Calculated properties

trigonal SrZn2F6 [P-31m], ε_[1-100] = +2%, uniaxial; DFT-PBEsol; min. optical phonon freq. at Γ (imag. as negative): 92.51 cm^-1; direction-averaged optical dielectric constant: 2.320; polarization-averaged long-wavelength refractive index: 1.523